- Rb₂LiAlH₆ in Fm3̄m, cubic: r2SCAN calculated smallest direct gap 3.323 eV
- (112̄0)-oriented TlCdSbBr₆ surface in P312, trigonal, 10.7 Å film: r2SCAN calculated smallest direct gap 3.026 eV
- (0 1 0)-oriented Sn₂Te₅ surface in C2/m, monoclinic, 8.6 Å film: HSE06 calculated smallest direct gap 1.256 eV
- (0 1 0)-oriented ordered AlP₀.₂₅As₀.₂₅Sb₀.₅ surface in Cm, monoclinic, 8.3 Å film: HSEsol calculated smallest direct gap 1.786 eV